Task: estimate the GGA-PBE result for hexagonal Gd1 Mg1 Pt2 (space group P6₃/mmc).
Answer: net magnetization 0.00 Bohr magnetons per atom

Task: estimate the r²SCAN result for monoclinic N9 U11 (space group C2/m).
Answer: E_f -1.32 eV/atom

Q: What does a fit to the RPA's screening (on r2SCAN's bands) give for rhombohedral S3 Sb1 Tl3 (space group R3m)?
A: The range-separation parameter is 1.19 Å⁻¹.

Task: estimate the r2SCAN+rVV10 result for Rb2MgNiBr6 (space group P4/mmm).
Answer: largest local moment 1.47 Bohr magnetons, μ_0M_s 0.00 T and min(E_non-FM) − EFM -199 meV per magnetic atom